DFT results

At the r²SCAN+rVV10 shifted to the HSE06 gap level, Bi4MnSe7 (C2/m) shows an index of refraction at 589 nm almost perpendicular to the ab-plane of 4.61, a refractive index for 589 nm light polarised at an angle of 5° to the a-axis of 5.58 and an index of refraction along b at a wavelength of 589 nm of 6.05.